Calculated properties

When a Ga atom (with a share of the trapped electrons; neighbours O at 1.83, 1.88 and 1.93 Å; nearest metal Ga at 2.45 Å; 1.48 Å from the defect) at an O vacancy with one H 2.1 Å away (charge -1; as H on metal; the missing O was bonded to 3 Ga; the metals nearest to the vacant site are Ga at 1.5 Å, Ga at 1.6 Å, Ga at 2.1 Å, Ga at 3.2 Å and Zn at 3.3 Å) in amorphous Ga-Zn-O with Ga:Zn = 5:1 is calculated with r2SCAN meta-GGA (remark: a learned potential made the glass; metals trap two of the electrons), the gain ΔN_s in sphere-integrated s-state occupation, referenced to the same atom in the defect-free system is 0.08. We ran r2SCAN meta-GGA on a Ga atom (with a share of the trapped electrons; neighbours O at 1.80, 1.92 and 2.10 Å; nearest metal Ga at 2.45 Å; 1.82 Å from the defect) at an O vacancy holding one H (charge -1; as H on metal; the missing O was bonded to 1 In and 2 Ga; nearest metals Ga at 1.3 Å, Ga at 1.8 Å, In at 2.4 Å, Ga at 3.1 Å and Ga at 3.6 Å) in amorphous In-Ga-O with In:Ga = 1:5 (remark: a learned potential made the glass; the structure isn't a minimum in HSE06; it may ionize in a larger cell; metals trap two of the electrons, and in HSE06 such forms are almost never as stable as charge +1) and found that its gain ΔN_s in sphere-integrated s-state occupation, referenced to the same atom in the defect-free system is 0.17.